Simulation summary

Crystal  Space group  Case  Functional  Remark  Result
NH2/NH-terminated β-Si3N4(0001) with 6.0 NH2 nm⁻² and 6.0 NH nm⁻²  -  N atom (in C7H14HfN3; bonded to 2 C and Hf; accepting an H bond from N) of the adsorbed product of the step N-Hf(C5H5)(NMe2)2* + N2H4 → N-Hf(C5H5)(NMe2)(NHNH2)* + HNMe2 (earlier: HfCp(NMe2)3 binds at N-H and loses NMe2 as HNMe2), surface concentration Γ = 0.67 nm⁻²  PBEsol ΔSCF on r2SCAN+rVV10 geometries  not checked against measurements; the product may have lower forms  core-level shift of N 1s, referenced to N bonded to 2 C and Hf in isolated HfCp(NMe2)3, mean of 3 such atoms -1.25 eV
CdTe  -  sodium-indium pair (Na_Cd–In_Cd), in the q = 0 charge state  r²SCAN  -  Bader atomic charge at a single Te site (distance to defect centre: 1.7 Å) -0.70 e; avg. Bader charge (2 Te sites, 3.6 Å from defect center) -0.61 e; avg. Bader charge (2 Te sites, 3.8 Å from defect center) -0.72 e; avg. Bader charge (2 Cd sites, 4.0 Å from defect center) 0.61 e; avg. Bader charge (2 Cd sites, 4.1 Å from defect center) 0.60 e; Bader atomic charge at a single Te site (distance to defect centre: 4.9 Å) -0.60 e
amorphous In-Zn-O with In:Zn = 1:3  -  Zn atom (neighbours O at 1.97, 2.00 and 2.06 Å; H at 1.63 Å; nearest metal Zn at 2.89 Å; 1.63 Å from the defect) at an O vacancy with one H 3.4 Å away (charge -1; as H on metal; the missing O was bonded to 4 Zn; the metals nearest to the vacant site are In at 1.8 Å, Zn at 1.9 Å, Zn at 1.9 Å, Zn at 2.7 Å and Zn at 3.1 Å)  r²SCAN  not checked against measurements; a learned potential made the glass; it may ionize in a larger cell; metals trap two of the electrons, and in HSE06 such forms are almost never as stable as charge +1; without the cell's charged background, about 0.2 eV higher per unit of positive charge; with the core hole its sign may differ  initial-state Zn 1s core-level shift (CLS) from the mean Zn binding energy in the defect-free film 0.56 eV; Zn 1s BE shift (initial state only, same atom, defective minus pristine) 0.87 eV
the reaction Si2H6* → SiH3SiH2* + H* on Ni-terminated δ-Ni2Si(100) (axes b < a < c) precovered with 5.7 CO per nm²  -  1.05 nm² cell  rev-vdW-DF2  this method missed its lab check on clean surfaces' barriers; the layer rearranges into a higher form than its reference, and a lower one may exist  reverse reaction barrier with respect to separately adsorbed products 0.35 eV
ferroelectric orthorhombic HfO2  -  titanium at the hafnium position (Ti_Hf), charge -1, spin 1/2, about C1 symmetry, nucleus: Ti with 7 O at 2.03 to 2.39 Å, part of the defect and with the most spin  DD-PBE0 on HSE06 geometries  transition-metal guests' couplings missed their lab check; the electron may be partly the host's own; the orbital term is left out, and may be large  A_dip(⁴⁷Ti) (A∥ = A_iso + 2A_dip) 17.7 MHz
β-Ga2O3 (C2/m) with Lu on 1.67% of the Ga sites (6.3×10²⁰ cm⁻³)  -  periodic array of neutral dopants, site beside 6 O, at the undoped r2SCAN lattice, no spin-orbit coupling  LAK on r2SCAN geometries  not checked against measurements  impurity potential seen by electrons 0.92 eV from EC at a crystal momentum transfer of 0.56 Å⁻¹ (rms matrix element × V_cell) 25 eV Å³
monoclinic ZrO2  P21/c  Li on Zr's site, charge -2, spin 1/2, about C1 symmetry, nucleus: O with 2 Zr at 2.17 to 2.23 Å and 1 Li at 2.18 Å, with the most spin  PBEsol on HSE06 geometries  this charge is never the stable one  isotropic ¹⁷O hyperfine constant A_iso -21.6 MHz; anisotropic ¹⁷O hyperfine coupling constant b (A∥ = a + 2b) -97.8 MHz; ¹⁷O CQ -11.3 MHz; site spin magnetisation (Voronoi-cell integration) 0.681 electrons
(111) face of bare iridium  -  ordered monolayer of the alcohol C10H5F17O (R-OH → RO* + ½ H2, R = 1H,1H,2H,2H-perfluorodecyl), areal density 3.14 nm⁻², 2-molecule supercell  r2SCAN+rVV10 on rev-vdW-DF2 geometries  not checked against measurements  substrate work function before coating 5.65 eV
originally adsorbate-free Si(111) in the (2×2) adatom/rest-atom reconstruction, with 7.8 Br nm⁻² added by adsorption  -  simulation cell with a 1.53 nm² cross-section parallel to the surface  HSE06//r2SCAN+rVV10  a rebuilt layer, which a real surface needn't reach; r2SCAN+rVV10 missed its lab check on level shifts  vacuum level shift relative to the unmodified surface, referenced to the electrostatic potential deep in the slab 0.73 eV
amorphous In-Ga-Zn oxide (In:Ga:Zn = 1:2:1)  -  Ga atom (bonded to 5 O at 1.85 to 2.30 Å), defect-free, quenched sample 8  r²SCAN  such values missed their lab check; a learned potential made the glass  C_Q(⁷¹Ga) 21.4 MHz; electric-field-gradient (EFG) asymmetry η 0.79
(0001)-oriented α-Al2O3 with its surface hydroxylated to 15.3 bridging OH per nm²  -  Al atom (in C4H13AlN; bonded to 2 H and N, and to 2 O of the surface) of the adsorbed product of the step O-H* + AlH3(NEtMe2) → O-AlH2(NEtMe2)* + H2, surface concentration Γ = 0.73 nm⁻²  HSE06 ΔSCF on r2SCAN+rVV10 geometries  its lab check passed, but had no case like this; its calibration, in a metal, may not carry over; the product may have lower forms  Al 2p3/2 BE (vs. E_vac of the adsorbate-free surface, one-point calibration to experiment) 77.28 eV
first transition state in the aqueous cleavage of the Si-O bond of Si(CH3)2(OH)-OSiH3 (a cluster model of a low-k organosilicate) by OH⁻ with N(CH3)4⁺  -  3 further explicit waters, etchant at 1 mol/L, its parts already together, associative path; at this point: Si-O forms  ωB97M-V/SMD//B3LYP-D4  -  Wiberg bond order between the central Si and the leaving O 0.63; charge of the central Si in Knizia's intrinsic atomic orbital scheme 1.67 e; IAO charge on the leaving O -1.03 e; Si-O WBO (bond being formed) 0.16
gaseous AlCl(NHtBu)  -  name: (tert-butylamido)chloroaluminium  G0W0@ωB97X-D3(BJ)//ωB97X-D3(BJ)  not checked against measurements  EB of occupied level 1 (numbered from the HOMO, degenerate levels grouped) 8.3 eV; EB of occupied level 2 (numbered from the HOMO, degenerate levels grouped) 9.2 eV; EB of occupied level 3 (numbered from the HOMO, degenerate levels grouped) 11.7 eV; EB of occupied level 4 (numbered from the HOMO, degenerate levels grouped) 11.8 eV; EB of occupied level 5 (numbered from the HOMO, degenerate levels grouped) 11.8 eV; EB of occupied level 6 (numbered from the HOMO, degenerate levels grouped) 12.4 eV
gaseous IrCp(CO)(N2)  -  name: carbonyl(cyclopentadienyl)(dinitrogen)iridium  G0W0@ωB97X-D3(BJ)//ωB97X-D3(BJ)  not checked against measurements  EB of occupied level 19 (numbered from the HOMO, degenerate levels grouped) 23.1 eV; EB of occupied level 20 (numbered from the HOMO, degenerate levels grouped) 27.6 eV; EB of occupied level 21 (numbered from the HOMO, degenerate levels grouped) 33.6 eV; EB of occupied level 22 (numbered from the HOMO, degenerate levels grouped) 34.2 eV
elementary step WO2Cl2* → WOCl2* + O* on Si-terminated WSi2(112) (tetragonal phase) at an initial O* coverage of 12.1 nm⁻²  -  1.24 nm² of surface per periodic cell  harmonic transition-state theory on RPBE//rev-vdW-DF2  the barrier may be far too high, as the path may not begin at the reactant's lowest pose; the surface itself rearranges; the layer rearranges into a higher form than its reference, and a lower one may exist; may include a further rebuilding of the surface; only an estimate, as no saddle converged; may be too fast, as any rise to the separated fragments isn't counted  log10 of the reactive uptake coefficient at 300 °C, excluding site blocking by the layer -18.6
hexagonal Re(11-20) surface  P6_3/mmc, hexagonal  16.5 Å thick slab, relaxed (1×1) surface cell, cleaved between planes 1.38 Å apart, topmost Re atom  r²SCAN  in r2SCAN the structure is unstable, or nearly so, even before it's strained  out-of-plane displacement Δz from the bulk site (positive outward) -0.15 Å; in-plane displacement from the bulk position 0.11 Å; Bader charge -0.09 e; d_min(Re-Re) 2.523 Å
regular Zn-O bond near the a-Al2O3/a-In3GaZn2O8 interface  -  0.6 Å into the amorphous In3GaZn2O8 from interface 2, total charge 0, reaction: Zn-O + H2 → Zn-H + H-O  r²SCAN  one path at one site in one model; may include a change elsewhere in the stack; the top is that of the reactants' approach, before the bond breaks; not checked against measurements  ETS relative to neutral site + H2(g) 1.79 eV
amorphous In-Zn oxide (In:Zn = 1:2)  -  Zn atom (bonded to 4 O; 3.65 Å from the defect) at interstitial H (charge -1; as a hydroxyl; nearest metals Zn at 2.5 Å, Zn at 2.5 Å, In at 2.7 Å, In at 2.9 Å and Zn at 3.0 Å)  HSE06 on r2SCAN geometries  such values missed their lab check; a learned potential made the glass; it may ionize in a larger cell; metals trap two of the electrons, and in HSE06 such forms are almost never as stable as charge +1; includes a lasting rearrangement of the glass  QCC C_Q for Zn-67 11.0 MHz
low-density amorphous InGaZnO4 (4.75 g/cm³)  -  O atom (of a hydroxyl; neighbours Ga at 1.87 Å (which has 4 O), In at 2.19 Å (6 O), In at 2.60 Å (5 O); H at 0.993 Å; 0.99 Å from the defect) at interstitial H (charge +1; as a hydroxyl; nearest metals Ga at 2.3 Å, Ga at 2.6 Å, In at 2.7 Å, Ga at 2.9 Å and Ga at 3.1 Å), broadened by 1 eV, energy scale aligned to the experimental peak of ZnO  LAK with a full core hole on r2SCAN geometries  such values missed their lab check; a learned potential made the glass; includes a lasting rearrangement of the glass  O K-edge absorption onset at a cross section of 0.25 Mb 533.76 eV; O K-edge XAS centroid (528–548 eV) 539.73 eV; O K-edge XANES peak energy (peak 1 of 3) 536.9 eV; position of the 2nd of 3 oxygen K-edge absorption peaks 540.1 eV; O K-edge XANES peak position (peak 3 of 3) 544.3 eV
the reaction Ni(tmeda)Cl2* → Ni(tmeda)Cl* + Cl* on Ni/Si-terminated NiSi(111) precovered with 2.6 Si per nm²  -  1.54 nm² cell, tmeda: tetramethylethylenediamine  harmonic transition-state theory on RPBE//rev-vdW-DF2  the surface itself rearranges; may be too fast, as any rise to the separated fragments isn't counted; may be bound too weakly, as this method favours another spin; further bonds break past the saddle  log10 of the reactive sticking coefficient at 300 °C -6.8
one scandium atom on an unsupported 1T-phase HfS2 monolayer with one sulfur vacancy on the upper side  -  initial adsorption site, atom arriving from below  r2SCAN+rVV10  -  Bader charge of Sc 1.52 e; nearest-neighbor Sc–S distance 2.40 Å; nearest-neighbor Sc–Hf distance 3.17 Å
substitutional Re on the Nb site in amorphous Ni60Nb40  -  averaged over sites  RPBE on r2SCAN geometries  not checked against measurements; a learned potential made the glass; only 2 sites gave a value  substitutional energy with respect to bulk rhenium and bulk niobium 0.45 eV
amorphous WO3  -  reaction W-O + H2S → W-SH + H-O of one molecule with one W-O bond, at one 2.02 Å bond picked as typical, with the attacked W bonded to 5 O, and the leaving O to 2 W at an angle of 170° to the bond  r2SCAN on r2SCAN+rVV10 geometries  barely checked against measurements; a learned potential made the glass; its cells are open ones, with large voids; probably about 0.2 eV too low, to judge by coupled cluster on molecules; the search is unsure in glasses with a metal; the attacked bond doesn't fully break  barrier height ΔE‡ relative to the infinitely separated molecule and glass 0.66 eV
HfZrO4  Pc, monoclinic  vacancy-gallium pair (V_O–Ga_Hf), O site, CN = 2 Hf + 1 Zr, ⟨d⟩ = 2.11 Å, M = 0 μB (q = -1) and 1 μB (q = -2)  DD-r2SCAN  such values missed their lab check  vertical photoionization energy for electron emission from charge state -2 1.76 eV
4H-SiC  P63mc  F on C's site next to vanadium (V, which isn't a vacancy) on Si's site, 4H polytype, charge -1, spin 3/2, on the hexagonal site of Si and the quasi-cubic site of C, about Cs symmetry, nucleus: C with 3 Si at 1.84 to 1.85 Å and 1 V at 2.13 Å, 2.13 Å from the atom with the most spin, mean of 2 alike  DD-PBE0 on HSE06 geometries  -  isotropic ¹³C hyperfine coupling constant -8.36 MHz; dipolar part of the ¹³C hyperfine interaction, (A∥ − A_iso)/2 -0.38 MHz; site spin magnetisation (Voronoi-cell integration) 0.008 electrons
clean (0001) surface of ruthenium  -  C atom (bonded to N and 3 C; one of 2 alike) of intact adsorbed W(NtBu)2(NMe2)2, surface concentration Γ = 0.63 nm⁻²  r2SCAN+rVV10  partly dissociated, with a bond stretched by over 18%; at best metastable, as a reacted form is lower  internuclear distance of the carbon-nitrogen bond 1.50 Å; length of the shortest carbon–carbon bond 1.52 Å; d_max(C–C) 1.53 Å; height above the topmost non-hydrogen atom of the adsorbate-free surface 3.0 Å
vacant C site near the interface of SiO2 on 4H-SiC(11-20)  -  in 4H-SiC, d = 0.7 Å from interface 1, site CN = 4 (Si)  HSE  one site in one model; includes a wider rearrangement of the stack; this method missed its lab check  thermodynamic charge-state transition energy (-1/-2) measured from the valence band top of 4H-SiC 2.96 eV; EC − ε(-1/-2) of 4H-SiC 0.17 eV; ε(-1/-2) − E_VBM, a-SiO2 5.37 eV; (-1/-2) charge transition level below the CBM of amorphous SiO2 2.11 eV
tmeda adsorbed on Si-terminated NiSi2(111) precovered with 15.6 Ni per nm²  -  1.15 nm² cell, tmeda: tetramethylethylenediamine  rev-vdW-DF2  -  net Bader charge of the adsorbate 0.10 e; adsorption-induced work function shift Δφ -1.48 eV; highest-frequency harmonic mode of the adsorbate 3044 1/cm
reaction in water in which H2O2 oxidizes the Si–H bond of SiH(SiH3)F–H (a molecular model of silicon)  -  microsolvated by 3 additional H2O, c(etchant) = 1 mol/L, oxidation in multiple steps  LC-ωPBE-D3(BJ)/SMD//B3LYP-D4  this method missed its lab check; in ωB97M-V/SMD it lies below a neighboring minimum, so is no barrier from that side  relative Gibbs energy of TS1 (Si-O bond forming and H transfer, 25 °C, separated reactants taken as zero) 32.8 kJ/mol
bilayer of H-MoSeTe (Se-Mo-Te from the bottom) on H-MoSeTe (Te-Mo-Se from the bottom) with its upper layer shifted 5/12 of the cell's long diagonal from AbA AcA stacking  -  sites lettered from the bottom, anions in capitals, AbA BaB is at 1/3  r2SCAN+rVV10  not checked against measurements  stacking energy relative to AbA BaB 9.78 meV per unit cell; interlayer distance between facing atomic planes 3.261 Å
fcc Rh symmetric tilt Σ5 (210)/[001] GB with Ge solute  -  area per solute atom of 0.81 nm²  GGA-PBEsol  only its sign in r2SCAN was checked against measurements  Rice-Wang strengthening energy per solute atom (positive = strengthening, negative = embrittling), solute in its most stable site on either fracture surface -0.85 eV
bulk BAs (F-43m) in which 1.56% of the boron sites are occupied by germanium (impurity density 5.7×10²⁰ cm⁻³)  -  regularly spaced neutral dopants, constrained to the pristine r2SCAN cell, no SO coupling  LAK on r2SCAN geometries  not checked against measurements  impurity potential seen by electrons 0.01 eV from EC at a crystal momentum transfer of 0.66 Å⁻¹ (rms matrix element × V_cell) 11 eV Å³